Calculated properties

Rb2BiCo3F12 [C2/m] | r²SCAN+U | magnetization: 0.082 T
Ti6FeSi2 [P-62m] | r²SCAN | average Ti Bader charge: 1.03 e | average Fe Bader charge: -2.26 e | average Si Bader charge: -1.95 e
Ga2Sn2Se5 [Pna21] | r²SCAN+rVV10 | splitting of the top two valence bands: 0.09 eV
InGaUCl6 [P-31c] | r²SCAN+U | electron occupation of the 6d subshell per uranium atom: 2.1 | electron occupation of the 5f subshell per uranium atom: 2.8 | occupied U 5f band centre relative to the VBM: -1.32 eV | electron occupation of the 3p subshell per chlorine atom: 5.3 | occupied Cl 3p band centre relative to the VBM: -3.09 eV
Cu3Ga4 [C2/m] | r²SCAN | ε2^inter(3 eV): 11 | ε2^inter(5 eV): 5.7
Bi2PaMoO8 [Cmmm] | r²SCAN | average Bi Bader charge: 2.02 e | average Pa Bader charge: 2.97 e | average Mo Bader charge: 2.56 e | average O Bader charge: -1.20 e
fluorite-type RaF2 | r²SCAN | average electron effective mass: 0.44 m_0
Ba4GaGe3 [Pmm2] | r²SCAN | electron occupation of the 5p subshell per barium atom: 6.0 | normalized first moment of the occupied Ba 5p projected density of states about EF: -14.08 eV | electron occupation of the 4s subshell per gallium atom: 1.5 | normalized first moment of the occupied Ga 4s projected density of states about EF: -5.70 eV | electron occupation of the 4p subshell per gallium atom: 2.7 | normalized first moment of the occupied Ga 4p projected density of states about EF: -1.75 eV